Crystal; Method; Remark; Shortest interatomic distance to Pt at the equilibrium adsorption site (lowest in energy) [Å]; Perpendicular height over the clean surface's highest atom, in the most favorable site [Å]; Bader charge in the most favourable adsorption site [e]; Magnitude of the adatom's Hirshfeld magnetic moment (spin only) at the lowest-energy site [μB]; hcp−fcc hollow-site energy difference [eV]
lone P ad-atom on Pt(111); r²SCAN+rVV10; the program warned about an electronic state; 2.25; 1.62; 0.49; 0.00; 0.072